Ag9Cu3Sn4 [Pm], neutral Ag vacancy (site 2 of 9), 32-atom cell by HSE06 (remark: doubtful: the k-mesh, or the interpolation on it, may be too coarse) -> electronic density of states near the Fermi level (within about 0.4 eV) 0.258 states/eV per atom